Calculated properties

With DFT-PBEsol, we obtain for the Hᵢ–B_Ge complex in diamond-cubic germanium (space group No. 227) (at the experimental lattice parameters, charge state 0, C_3v symmetry) a bond length B-H (at the defect, 64-site cell, one k-point) of 1.298 Å.